DFT results

When Rb2LiLaBr6 (No. 225) is calculated with r²SCAN, the E_f is -2.1 eV per atom.

When Fe5Rh3O12 (No. 1) is calculated with r²SCAN, the D_calc is 6.29 g/cm3, the energy above the convex hull of competing phases is 43 meV atom⁻¹ and the energy of cohesion is 5.03 eV per atom.

When alpha-MgH2 (P42/mnm) is calculated with HSE06, the net magnetic moment μ is 0.0 μ_B/atom.

When MnGeF6 (No. 148) is calculated with r2SCAN+rVV10, the E_f is -2.8 eV per atom.

When Li7N2Cl (No. 65) is calculated with r2SCANh, the computed direct gap Eg^dir is 3.08 eV, the D_calc is 1.48 g/cm3 and the energy above the convex hull of competing phases is 22 meV atom⁻¹.

We ran PBE on LaSeI (No. 14) and found that its computed band gap is 2.2 eV.

When Na2MnF4 (Pbam) is calculated with r2SCAN+U, the D_calc is 3.33 g/cm3 and the energy above the convex hull of competing phases is -1 meV atom⁻¹.

We ran r²SCAN on YRh4Cd (F-43m) and found that its net magnetic moment μ is 0.0 μ_B/atom.